First-principles data

At the HSE06-D3(BJ)//r²SCAN+rVV10 level, the reaction O-H* + SiH(NMe2)3 → O-SiH(NMe2)2* + HNMe2 (first ligand exchange) on monoclinic HfO2(-111) hydroxylated to 2.3 terminal OH/nm² and 2.3 bridging OH/nm² (1.31 nm² surface cell) (remark: r2SCAN+rVV10 missed its lab check on barriers; a higher saddle may lie on the way) shows an activation energy Ea measured from the adsorbed state of 0.46 eV and an energy of the transition state with respect to the infinitely separated reactants of -0.94 eV.